First-principles data

HSE06 on r²SCAN geometries predicts that a Ga atom (neighbours O at 1.82, 1.84 and 1.87 Å; nearest metal Ga at 2.54 Å; 1.95 Å from the defect) with the most spin in its sphere at an O vacancy holding one H (charge 0; as H on metal; the missing O was bonded to 3 Ga; nearest metals Ga at 1.6 Å, Ga at 2.0 Å, Ga at 2.1 Å, Zn at 3.2 Å and Zn at 3.3 Å) in amorphous Ga-Zn-O with Ga:Zn = 1:1 (remark: a learned potential made the glass; it may ionize in a larger cell; this form is never the stable one in HSE06) has a net s spin on the atom (in its PAW sphere) of 0.088 electrons, a net p spin on the atom (in its PAW sphere) of 0.102 electrons and a net d spin on the atom (in its PAW sphere) of 0.015 electrons.
HSE06 on r²SCAN geometries predicts that a Zn atom (neighbours O at 1.95, 1.96, 2.03 and 2.46 Å; nearest metal Zn at 3.01 Å; 2.07 Å from the defect) at an O vacancy with one H 3.0 Å away (charge 0; as H on metal; the missing O was bonded to 2 Ga and 2 Zn; the metals nearest to the vacant site are Ga at 1.9 Å, Zn at 2.1 Å, Ga at 2.1 Å, Zn at 3.2 Å and Ga at 3.2 Å) in amorphous Ga-Zn-O with Ga:Zn = 2:1 (remark: a learned potential made the glass; this form is never the stable one in HSE06) has a net s spin on the atom (in its PAW sphere) of 0.012 electrons, a net p spin on the atom (in its PAW sphere) of 0.012 electrons and a net d spin on the atom (in its PAW sphere) of 0.005 electrons.
DFT (r2SCAN) predicts that an In atom (neighbours O at 2.10, 2.14, 2.20, 2.23, 2.26 and 2.39 Å; nearest metal Zn at 2.89 Å; 5.44 Å from the defect) at an O vacancy holding one H (charge 0; as H on metal; the missing O was bonded to 1 In and 2 Zn; nearest metals Zn at 1.8 Å, Zn at 1.9 Å, In at 2.7 Å, Zn at 3.2 Å and Zn at 3.7 Å) in amorphous In-Zn-O with In:Zn = 1:1 (remark: a learned potential made the glass; this form is never the stable one in HSE06) has a net s spin on the atom (in its PAW sphere) of 0.001 electrons, a net p spin on the atom (in its PAW sphere) of 0.000 electrons and a net d spin on the atom (in its PAW sphere) of 0.000 electrons.
DFT (r2SCAN) predicts that an O atom (neighbours Ga at 1.93 Å (which has 5 O), In at 2.11 Å (5 O), Ga at 2.15 Å (5 O); 2.47 Å from the defect) at an O vacancy with one H 4.2 Å away (charge 0; as H on metal; the missing O was bonded to 2 In and 1 Ga; the metals nearest to the vacant site are Ga at 1.9 Å, Zn at 1.9 Å, Zn at 2.3 Å, In at 3.1 Å and Ga at 3.8 Å) in amorphous In-Ga-Zn oxide (In:Ga:Zn = 1:3:2) (remark: a learned potential made the glass; this form is never the stable one in HSE06) has a net s spin on the atom (in its PAW sphere) of 0.003 electrons and a net p spin on the atom (in its PAW sphere) of 0.029 electrons.
DFT (r2SCAN) predicts that an In atom (neighbours O at 2.03, 2.22, 2.29 and 2.30 Å; nearest metal In at 3.06 Å; 3.48 Å from the defect) with the most spin in its sphere at an O vacancy holding one H (charge 0; as H on metal; the missing O was bonded to 2 In and 1 Ga; nearest metals Ga at 2.1 Å, In at 2.4 Å, In at 2.8 Å, In at 3.2 Å and In at 3.5 Å) in amorphous phase of In-Ga-Zn-O with 10:1:1 cation stoichiometry (remark: a learned potential made the glass; it may ionize in a larger cell; this form is never the stable one in HSE06) has a net s spin on the atom (in its PAW sphere) of 0.187 electrons, a net p spin on the atom (in its PAW sphere) of 0.085 electrons and a net d spin on the atom (in its PAW sphere) of -0.003 electrons.
HSE06 on r²SCAN geometries predicts that an O atom (neighbours Ga at 1.92 Å (which has 5 O), In at 2.18 Å (4 O), In at 2.35 Å (6 O), In at 2.36 Å (6 O); 4.12 Å from the defect) at an O vacancy with one H 2.5 Å away (charge 0; as H on metal; the missing O was bonded to 2 In and 2 Zn; the metals nearest to the vacant site are In at 2.3 Å, Zn at 2.4 Å, Zn at 2.4 Å, In at 2.8 Å and Zn at 2.9 Å) in am-InGaZnO₄ (remark: a learned potential made the glass; it may ionize in a larger cell; this form is never the stable one in HSE06) has a net s spin on the atom (in its PAW sphere) of 0.015 electrons and a net p spin on the atom (in its PAW sphere) of 0.047 electrons.
HSE06 on r²SCAN geometries predicts that a Ga atom (neighbours O at 1.88, 1.88 and 1.91 Å; H at 2.15 Å; nearest metal Zn at 2.86 Å; 1.57 Å from the defect) with the most spin in its sphere at an O vacancy holding one H (charge 0; as H on metal; the missing O was bonded to 1 Ga and 2 Zn; nearest metals Ga at 1.6 Å, Zn at 1.9 Å, Zn at 1.9 Å, Zn at 2.9 Å and Ga at 3.2 Å) in amorphous Ga-Zn-O with Ga:Zn = 1:5 (remark: a learned potential made the glass; it may ionize in a larger cell; this form is never the stable one in HSE06) has a net s spin on the atom (in its PAW sphere) of 0.095 electrons, a net p spin on the atom (in its PAW sphere) of 0.080 electrons and a net d spin on the atom (in its PAW sphere) of 0.007 electrons.
DFT (r2SCAN) predicts that an O atom (neighbours Zn at 1.88 Å (which has 3 O), Zn at 2.01 Å (4 O), Zn at 2.02 Å (4 O), Zn at 2.10 Å (4 O); 2.3 Å from the defect) at an O vacancy with one H 4.0 Å away (charge 0; as H on metal; the missing O was bonded to 4 Zn; the metals nearest to the vacant site are Zn at 1.7 Å, Zn at 1.9 Å, Zn at 2.0 Å, In at 2.5 Å and Zn at 3.2 Å) in amorphous In-Ga-Zn oxide (In:Ga:Zn = 5:1:6) (remark: a learned potential made the glass; it may ionize in a larger cell; this form is never the stable one in HSE06) has a net s spin on the atom (in its PAW sphere) of 0.003 electrons and a net p spin on the atom (in its PAW sphere) of 0.060 electrons.
LAK on r²SCAN geometries predicts that a Ga atom (neighbours O at 1.86, 1.96, 1.97, 1.97 and 2.01 Å; nearest metal Ga at 3.04 Å; 4.2 Å from the defect) at an O vacancy holding one H (charge 0; as H on metal; the missing O was bonded to 4 Ga; nearest metals Ga at 1.7 Å, Ga at 2.2 Å, Ga at 2.2 Å, Ga at 2.3 Å and Ga at 3.4 Å) in am-Ga₂O₃ (remark: a learned potential made the glass; this form is never the stable one in HSE06) has a net s spin on the atom (in its PAW sphere) of 0.004 electrons, a net p spin on the atom (in its PAW sphere) of 0.003 electrons and a net d spin on the atom (in its PAW sphere) of 0.001 electrons.
DFT (r2SCAN) predicts that an H atom (neighbours Ga at 1.69 Å (which has 3 O), Zn at 1.76 Å (3 O); nearest O at 2.62 and 2.73 Å) at an O vacancy holding one H (charge 0; as H on metal; the missing O was bonded to 1 In, 1 Ga and 2 Zn; nearest metals Ga at 1.9 Å, Zn at 2.0 Å, Zn at 2.3 Å, In at 2.8 Å and Ga at 3.6 Å) in amorphous phase of In-Ga-Zn-O with 1:3:6 cation stoichiometry (remark: a learned potential made the glass; it may ionize in a larger cell; this form is never the stable one in HSE06) has a net s spin on the atom (in its PAW sphere) of 0.003 electrons.
LAK on r²SCAN geometries predicts that a Ga atom (neighbours O at 1.84, 1.87, 1.87, 1.87 and 2.25 Å; nearest metal Ga at 2.90 Å; 5.66 Å from the defect) at an O vacancy holding one H (charge 0; as H on metal; the missing O was bonded to 4 Ga; nearest metals Ga at 1.9 Å, Ga at 2.1 Å, Ga at 2.5 Å, Ga at 2.5 Å and Ga at 2.6 Å) in amorphous In-Ga-O with In:Ga = 1:5 (remark: a learned potential made the glass; it may ionize in a larger cell; this form is never the stable one in HSE06) has a net s spin on the atom (in its PAW sphere) of 0.006 electrons, a net p spin on the atom (in its PAW sphere) of 0.005 electrons and a net d spin on the atom (in its PAW sphere) of 0.001 electrons.
HSE06 on r²SCAN geometries predicts that an In atom (neighbours O at 2.15, 2.16, 2.19, 2.20, 2.33 and 2.60 Å; nearest metal Zn at 3.16 Å; 3.96 Å from the defect) at an O vacancy holding one H (charge 0; as H on metal; the missing O was bonded to 1 In, 1 Ga and 1 Zn; nearest metals In at 2.0 Å, Zn at 2.2 Å, Ga at 2.4 Å, Zn at 3.1 Å and Zn at 3.2 Å) in amorphous phase of In-Ga-Zn-O with 1:1:2 cation stoichiometry (remark: a learned potential made the glass; it may ionize in a larger cell; this form is never the stable one in HSE06) has a net s spin on the atom (in its PAW sphere) of 0.005 electrons, a net p spin on the atom (in its PAW sphere) of 0.002 electrons and a net d spin on the atom (in its PAW sphere) of 0.000 electrons.
LAK on r²SCAN geometries gives an In atom (neighbours O at 2.07, 2.12, 2.15, 2.16 and 2.44 Å; H at 2.07 Å; nearest metal Zn at 3.00 Å; 2.07 Å from the defect) at an O vacancy with one H 2.3 Å away (charge 0; as H on metal; the missing O was bonded to 2 In and 1 Ga; the metals nearest to the vacant site are Ga at 1.7 Å, In at 1.8 Å, In at 2.5 Å, Ga at 2.9 Å and Zn at 3.1 Å) in amorphous phase of In-Ga-Zn-O with 2:3:1 cation stoichiometry (remark: a learned potential made the glass; this form is never the stable one in HSE06) a net s spin on the atom (in its PAW sphere) of 0.010 electrons, a net p spin on the atom (in its PAW sphere) of 0.018 electrons and a net d spin on the atom (in its PAW sphere) of 0.009 electrons.
DFT (r2SCAN) gives a Ga atom (neighbours O at 1.77, 1.78 and 1.80 Å; nearest metal Zn at 3.19 Å; 2.34 Å from the defect) at an O vacancy (charge +1; the missing O was bonded to 3 Ga and 1 Zn; nearest metals Ga at 1.7 Å, Ga at 1.9 Å, Ga at 2.3 Å, Zn at 2.4 Å and Ga at 3.1 Å) in amorphous Ga-Zn-O with Ga:Zn = 1:2 (remark: a learned potential made the glass; this form is never the stable one in HSE06) a net s spin on the atom (in its PAW sphere) of -0.001 electrons, a net p spin on the atom (in its PAW sphere) of -0.001 electrons and a net d spin on the atom (in its PAW sphere) of 0.003 electrons.
LAK on r²SCAN geometries predicts that a Zn atom (neighbours O at 1.94, 1.95 and 2.04 Å; nearest metal Zn at 2.76 Å; 1.85 Å from the defect) with the most spin in its sphere at an O vacancy with one H 2.0 Å away (charge 0; as H on metal; the missing O was bonded to 4 Zn; the metals nearest to the vacant site are Zn at 1.9 Å, Zn at 1.9 Å, Zn at 2.3 Å, Zn at 2.4 Å and Zn at 3.4 Å) in amorphous In-Zn-O with In:Zn = 1:5 (remark: a learned potential made the glass; it may ionize in a larger cell; this form is never the stable one in HSE06) has a net s spin on the atom (in its PAW sphere) of 0.055 electrons, a net p spin on the atom (in its PAW sphere) of 0.052 electrons and a net d spin on the atom (in its PAW sphere) of 0.001 electrons.
DFT (r2SCAN) gives a Zn atom (neighbours O at 1.88 and 1.94 Å; H at 1.66 Å; nearest metal Zn at 2.87 Å; 1.66 Å from the defect) at an O vacancy with one H 3.0 Å away (charge 0; as H on metal; the missing O was bonded to 2 In and 2 Zn; the metals nearest to the vacant site are In at 1.8 Å, Zn at 2.1 Å, Zn at 2.1 Å, Zn at 2.5 Å and Zn at 3.4 Å) in amorphous phase of In-Ga-Zn-O with 2:1:3 cation stoichiometry (remark: a learned potential made the glass; the structure isn't a minimum in HSE06; this form is never the stable one in HSE06) a net s spin on the atom (in its PAW sphere) of 0.013 electrons, a net p spin on the atom (in its PAW sphere) of 0.026 electrons and a net d spin on the atom (in its PAW sphere) of 0.009 electrons.
LAK on r²SCAN geometries predicts that an H atom (neighbours In at 2.08 Å (which has 4 O), In at 2.13 Å (5 O), In at 2.15 Å (5 O); nearest O at 2.58 and 2.73 Å) at an O vacancy holding one H (charge 0; as H on metal; the missing O was bonded to 3 In; nearest metals In at 2.0 Å, In at 2.0 Å, In at 2.3 Å, Zn at 2.8 Å and Zn at 3.0 Å) in amorphous In-Ga-Zn oxide (In:Ga:Zn = 4:2:3) (remark: a learned potential made the glass; it may ionize in a larger cell; this form is never the stable one in HSE06) has a net s spin on the atom (in its PAW sphere) of 0.033 electrons.
DFT (r2SCAN) predicts that a Ga atom (neighbours O at 1.86, 1.91 and 1.96 Å; nearest metal In at 3.08 Å; 1.82 Å from the defect) with the most spin in its sphere at an O vacancy with one H 3.7 Å away (charge 0; as H on metal; the missing O was bonded to 3 Ga; the metals nearest to the vacant site are Ga at 1.8 Å, Ga at 1.9 Å, In at 2.7 Å, Ga at 2.9 Å and Ga at 3.8 Å) in amorphous In-Ga oxide (In:Ga = 1:2) (remark: a learned potential made the glass; this form is never the stable one in HSE06) has a net s spin on the atom (in its PAW sphere) of 0.134 electrons, a net p spin on the atom (in its PAW sphere) of 0.103 electrons and a net d spin on the atom (in its PAW sphere) of 0.002 electrons.
HSE06 on r²SCAN geometries gives an In atom (neighbours O at 2.07, 2.11, 2.12, 2.16 and 2.18 Å; nearest metal Zn at 3.00 Å; 5.28 Å from the defect) at an O vacancy holding one H (charge 0; as H on metal; the missing O was bonded to 2 Ga and 1 Zn; nearest metals Ga at 1.7 Å, Zn at 1.9 Å, Ga at 2.3 Å, Zn at 3.0 Å and In at 3.4 Å) in amorphous phase of In-Ga-Zn-O with 2:1:2 cation stoichiometry (remark: a learned potential made the glass; it may ionize in a larger cell; this form is never the stable one in HSE06) a net s spin on the atom (in its PAW sphere) of 0.007 electrons, a net p spin on the atom (in its PAW sphere) of 0.003 electrons and a net d spin on the atom (in its PAW sphere) of 0.001 electrons.
LAK on r²SCAN geometries predicts that an O atom (neighbours In at 2.16 Å (which has 6 O), In at 2.20 Å (4 O), In at 2.30 Å (6 O), In at 2.32 Å (6 O); 3.62 Å from the defect) at an O vacancy holding one H (charge 0; as H on metal; the missing O was bonded to 3 In and 1 Zn; nearest metals In at 2.0 Å, In at 2.1 Å, In at 2.4 Å, Zn at 2.5 Å and Zn at 3.5 Å) in amorphous phase of In-Ga-Zn-O with 2:1:1 cation stoichiometry (remark: a learned potential made the glass; it may ionize in a larger cell; this form is never the stable one in HSE06) has a net s spin on the atom (in its PAW sphere) of 0.008 electrons and a net p spin on the atom (in its PAW sphere) of 0.057 electrons.
DFT (r2SCAN) gives a Ga atom (neighbours O at 1.86, 1.90, 1.99 and 2.11 Å; nearest metal Ga at 2.92 Å; 1.92 Å from the defect) with the most spin in its sphere at an O vacancy with one H 3.1 Å away (charge 0; as H on metal; the missing O was bonded to 1 In and 2 Ga; the metals nearest to the vacant site are Ga at 1.9 Å, Ga at 2.2 Å, In at 2.2 Å, Ga at 2.6 Å and Ga at 3.5 Å) in amorphous In-Ga-O with In:Ga = 1:1 (remark: a learned potential made the glass; it may ionize in a larger cell; this form is never the stable one in HSE06) a net s spin on the atom (in its PAW sphere) of 0.097 electrons, a net p spin on the atom (in its PAW sphere) of 0.088 electrons and a net d spin on the atom (in its PAW sphere) of 0.004 electrons.
LAK on r²SCAN geometries gives an O atom (neighbours Zn at 1.83 Å (which has 3 O), In at 2.19 Å (6 O), In at 2.25 Å (5 O); 2.84 Å from the defect) at an O vacancy (charge +1; the missing O was bonded to 2 In, 1 Ga and 1 Zn; nearest metals Zn at 1.9 Å, Ga at 2.0 Å, In at 2.5 Å, In at 2.7 Å and Ga at 3.2 Å) in amorphous phase of In-Ga-Zn-O with 4:1:1 cation stoichiometry (remark: a learned potential made the glass; the structure isn't a minimum in HSE06; this form is never the stable one in HSE06) a net s spin on the atom (in its PAW sphere) of 0.003 electrons and a net p spin on the atom (in its PAW sphere) of 0.059 electrons.
DFT (r2SCAN) predicts that a Ga atom (neighbours O at 1.87, 1.88, 2.00 and 2.17 Å; H at 1.68 Å; nearest metal Ga at 2.94 Å; 1.68 Å from the defect) at an O vacancy holding one H (charge 0; as H on metal; the missing O was bonded to 1 In, 1 Ga and 1 Zn; nearest metals In at 1.9 Å, Ga at 1.9 Å, Zn at 2.3 Å, Ga at 3.5 Å and Ga at 3.7 Å) in amorphous phase of In-Ga-Zn-O with 1:4:1 cation stoichiometry (remark: a learned potential made the glass; it may ionize in a larger cell; this form is never the stable one in HSE06) has a net s spin on the atom (in its PAW sphere) of 0.021 electrons, a net p spin on the atom (in its PAW sphere) of 0.025 electrons and a net d spin on the atom (in its PAW sphere) of 0.004 electrons.
LAK on r²SCAN geometries predicts that an In atom (neighbours O at 2.04, 2.11, 2.15, 2.19 and 2.55 Å; nearest metal In at 3.21 Å; 2.26 Å from the defect) at an O vacancy with one H 2.6 Å away (charge 0; as H on metal; the missing O was bonded to 3 In; the metals nearest to the vacant site are In at 2.0 Å, In at 2.1 Å, In at 2.3 Å, Zn at 3.3 Å and Zn at 3.3 Å) in amorphous In-Zn-O with In:Zn = 5:1 (remark: a learned potential made the glass; it may ionize in a larger cell; this form is never the stable one in HSE06) has a net s spin on the atom (in its PAW sphere) of 0.011 electrons, a net p spin on the atom (in its PAW sphere) of 0.003 electrons and a net d spin on the atom (in its PAW sphere) of 0.004 electrons.